[harmonic transition-state theory on r2SCAN+rVV10//rev-vdW-DF2] reaction Mo(PhEt)2* → Mo(cyclo[C(CHCH3)CHCHCHCHCH])(PhEt)* + H* on Mo(321) precovered with 7.8 H per nm², 1.67 nm² cell, PhEt: ethylbenzene (remark: the same calculation in rev-vdW-DF2 missed its lab check on clean surfaces' barriers; an adsorbate's ring lies on the surface, and has nearly left its metal; may be too fast, as any rise to the separated fragments isn't counted): log₁₀ of the forward rate constant k_f (s⁻¹) at 200 °C = 8.0, log₁₀ of the forward rate constant k_f (s⁻¹) at 300 °C = 8.8, log₁₀ of the forward rate constant k_f (s⁻¹) at 400 °C = 9.4